Simulation summary

AlH3(NEtMe2) adsorbed on α-cristobalite SiO2(101) with 4.9 single silanols per nm², molecular adsorption, coverage 0.61 nm⁻²
functional: ωB97M-V//r2SCAN+rVV10
remark: the same calculation in r2SCAN+rVV10 missed its lab check
adsorption energy (negative if bound): -0.84 eV

EtOH adsorbed on bare Si(100), with buckled dimers (p(2×2)), molecular adsorption, coverage 0.85 nm⁻²
functional: RPBE-D3//r2SCAN+rVV10
remark: the same calculation in r2SCAN+rVV10 missed its lab check
adsorption energy (negative if bound): -0.95 eV